Simulation summary

compound, case, theory, remark, result
amorphous SiO2 film surface with an areal OH density of 4.1/nm², "reaction O-H* + Ru(tmm)(CO)3 → O-Ru(CO)3(tmm·H)* (Ru(tmm)(CO)3 = tricarbonyl(trimethylenemethane)ruthenium) at a full inhibitor layer of methanesulfonic acid (bound by MeSO3H + OH* → CH3SO3* + H2O; 3.4 per nm²), less one molecule per cell,, supercell area 1.45 nm², p_gas = 10 Pa", transition-state theory on HSE06-D3(BJ)//r2SCAN+rVV10, "not checked against measurements; from a constrained structure, not a true saddle; one patch of a glass that a learned potential made; the slab has a lower form; with estimated vibrations", "Arrhenius activation energy of the reaction from the adsorbed state (250 °C) 1.50 eV; log10 of the rate constant of the reaction from the adsorbed state in s⁻¹ (250 °C) -2.5; log10 of the reverse rate constant in s⁻¹ (250 °C) 6.5; log10 of the forward rate per site in s⁻¹, ignoring the reverse reaction (250 °C) -8.5"
a-Si3N4 with 4.3 NH2/nm² and 4.3 NH/nm², "reaction N-H* + IMe → N* and (IMe·H)* (IMe = 1,3-dimethylimidazol-2-ylidene), supercell area 1.16 nm², p_gas = 10 Pa", transition-state theory on ωB97M-V//r2SCAN+rVV10, r2SCAN+rVV10 missed its lab check on sticking probabilities; its edge-sharing tetrahedra may be unusually reactive; one patch of a glass that a learned potential made; the slab has a lower form, "Arrhenius activation energy of the reaction from the adsorbed state (250 °C) 0.54 eV; log10 of the rate constant of the reaction from the adsorbed state in s⁻¹ (250 °C) 6.0; log10 of the reverse rate constant in s⁻¹ (250 °C) 12.0; log10 of the forward rate per site in s⁻¹, ignoring the reverse reaction (250 °C) 2.7"
clean Ru(0001), "reaction Ru(tmm)(CO)3 → C7H5O3Ru* + H* (by C-H scission; Ru(tmm)(CO)3 = tricarbonyl(trimethylenemethane)ruthenium) at a full inhibitor layer of butanethiol (bound by BuSH → C4H9S* + ½ H2; 5.7 per nm²), less one molecule per cell,, supercell area 1.57 nm², p_gas = 10 Pa", transition-state theory on optB88-vdW//r2SCAN+rVV10, not checked against measurements; an unconfirmed saddle; with estimated vibrations, Arrhenius activation energy of the reaction from the adsorbed state (250 °C) 1.18 eV; log10 of the rate constant of the reaction from the adsorbed state in s⁻¹ (250 °C) 1.1; log10 of the reverse rate constant in s⁻¹ (250 °C) 6.5; log10 of the reaction probability per collision (250 °C) -10.9